orthorhombic Sr3As2(010) surface (space group Immm, no. 71), 6.0 Å slab / sX-LDA / calculated direct band gap: 0.697 eV
tetragonal ZrNaRb2OF5(100) surface (space group I4mm, no. 107), 12.3 Å slab / GAM / calculated direct band gap: 4.404 eV
SrZn2F6 (space group C2/m), (010) surface, 6.0 Å film / HISS / calculated direct band gap: 7.838 eV
hexagonal SrLiP(11-20) surface (space group P-6m2, no. 187), 8.5 Å slab / TASK / calculated direct band gap: 1.796 eV